First-principles data

formula, space group, method, "near-Fermi-level density of states (DOS, window half-width ≈ 0.2 eV) [states/eV per atom]", DOS spin polarization near EF [%], maximum local spin moment [μB]
Fe3 Ni2 Pd3 Pt2, #6, PBEsol, 0.947, -55.40, 2.933